Calculated properties

We ran r2SCAN+U on MgNi₄O₈ (space group R-3m) and found that its formation energy relative to the convex hull is 55 meV atom⁻¹ and its density is 4.76 g/cm³.

When Crᵢ migration in Ge (space group Fd-3m) (diamond-cubic, q = +1, unpaired electrons: 5) is calculated with DFT-r2SCAN, the migration energy (E_m) for three-dimensional transport is 0.41 eV.

When the O vacancy (V_O) in Sr₄Ta₂O₉ (space group P6₃/m) (12i Wyckoff site with reduced coordinates (0.08, 0.35, 0.6)) is calculated with DFT-HSE06, the transition level ε(-1/-2) measured from the VBM is 5.62 eV and the transition level ε(-1/-2) measured down from the CBM is 0.28 eV.

We ran DFT-r2SCAN on the neutral O vacancy (V_O) in Ti₃O (space group P312) (at (0, 0, 0.33), Wyckoff 2g, in the O-rich regime) and found that its defect formation energy is 6.0 eV.

We ran r2SCAN with HSE06 band edges on N on the S site (N_S) in Cu₂ZnSiSe₂S₂ (space group C2) (remark: further charges may be stable) and found that its number of unpaired electrons (q = 0) is 1 and its number of unpaired electrons (q = -1) is 0.00.

When the LaSe₂(1 1 1) surface (space group P4/nmm) (La-terminated, with Se beneath) is calculated with r2SCAN+rVV10, the mean in-plane tensile surface stress is 1.5 N/m.

We ran DFT-r2SCAN on the neutral Mo vacancy (V_Mo) in SnMoO₄ (space group I4₁md) (molybdenum-rich environment) and found that its defect formation energy is 4.3 eV.

We ran r2SCAN with HSE06 band edges on N on the S site (N_S) in AgCu₂SbS₄ (space group I-42m) (optimal growth conditions for forming the defect) and found that its formation energy in the 0 charge state with the Fermi level at the valence band maximum is 3.82 eV and its formation energy in the -1 charge state with the Fermi level at the valence band maximum is 3.84 eV.

We ran DFT-r2SCAN on La on Hf's site next to Mg on Hf's site in monoclinic HfO2 (space group P21/c) (remark: the host may rearrange around La_Hf–Mg_Hf(0)) and found that its binding energy (La_Hf[0] + Mg_Hf[0] ⇌ (La_Hf–Mg_Hf)[0], energy cost of separating the pair) is 1.13 eV.

When the Bi vacancy (V_Bi) in Bi₂AsS₂ (space group C2/m) (4i Wyckoff site with reduced coordinates (0.27, 0, 0.83)) is calculated with r2SCAN+rVV10 with HSE06 band edges (remark: further charges may be stable), the transition level ε(+1/-3) measured from the VBM is 0.40 eV and the transition level ε(+1/-3) measured down from the CBM is 0.27 eV.

When the Sc₅RuGa₄(1 0 0) surface (space group P4/mmm) (terminated by 5 Sc, with RuGa₄ beneath) is calculated with DFT-r2SCAN, the work function is 3.5 eV.

When the Ba₂CoUO₆(1 1 0) surface (space group Fm-3m) (terminated by a half-occupied layer of O, with Ba₂CoUO₂ beneath) is calculated with r2SCAN+U, the specific surface energy is 0.9 J/m^2.

We ran r2SCAN+rVV10 with HSE06 band edges on Al on the Mg site (Al_Mg) in Mg₃TeSe₂ (space group Cc) (Wyck. 4a, frac. coords. 0.03 0.41 0.02, most defect-favoring growth limit) (remark: further charges may be stable) and found that its formation energy in the +1 charge state with the Fermi level at the valence band maximum is -1.75 eV and its formation energy in the -1 charge state with the Fermi level at the valence band maximum is 4.34 eV.

When the Eu₂Os₃B₅(2 0 -1) surface (space group C2) (Eu-terminated, with Os beneath) is calculated with DFT-r2SCAN, the work function is 1.8 eV.

When Al on Sn's site in MgIn2SnAs4 (space group I-42m) (in the growth that favours it most) is calculated with r2SCAN+rVV10 with HSE06 band edges, the formation energy in the 0 charge state with the Fermi level at the valence band maximum is 1.00 eV and the formation energy in the -1 charge state with the Fermi level at the valence band maximum is 1.03 eV.

When In on Cd's site in Mg2CdZnO4 (space group I-42m) (in the growth that favours it most) is calculated with r2SCAN with HSE06 band edges (remark: further charges may be stable), the formation energy in the +1 charge state with the Fermi level at the valence band maximum is -2.28 eV and the formation energy in the 0 charge state with the Fermi level at the valence band maximum is 0.64 eV.

We ran DFT-HSE06 on Si on Mg's site in diopside (CaMgSi2O6) (space group C2/c) (remark: further charges may be stable) and found that its transition level ε(+2/0) measured from the VBM is 5.20 eV and its transition level ε(+2/0) measured down from the CBM is 1.81 eV.

When the Sr₂RhPdGa₄(0 0 1) surface (space group Amm2) (Sr-terminated, with 2 Ga and Pd beneath) is calculated with DFT-r2SCAN, the work function is 2.1 eV.

When C₆H₆NNaO₃S (space group P2₁/c) is calculated with DFT-HSE06, the calculated monolayer bandgap E_g is 4.40 eV.

We ran DFT-r2SCAN on an isolated La impurity in NiSi₂ (space group Fm-3m) (remark: it replaces Si) and found that its enthalpy of solution at saturation is 5.21 eV and its solute-induced volume change is 26.3 Å³ per solute atom.

When the neutral Ba vacancy (V_Ba) in Ba₂Nb₅O₉ (space group P4/mmm) (barium-rich environment) is calculated with DFT-r2SCAN, the defect formation energy is 3.6 eV.

We ran DFT-r2SCAN on GaCrNbO6 (space group P42nm) and found that its formation energy relative to the convex hull is 70 meV atom⁻¹, its cohesive energy is 5.68 eV/atom and its density is 5.53 g/cm³.

We ran DFT-r2SCAN on the (11-20) surface of La3AlVS7 (space group P63) (ending in La over LaS2) and found that its change in distance of the outermost La atoms from the slab midplane on relaxation is -0.36 Å.

We ran DFT-r2SCAN on the CuFe₂InSe₄(1 1 2) surface (space group I-42m) (terminated by 3 Se, with Se beneath and, on the other side, CuFe₂In-terminated, with Se beneath) and found that its mean specific surface energy is 0.38 J/m^2 and its average isotropic surface stress (positive = tensile) is 0.7 N/m.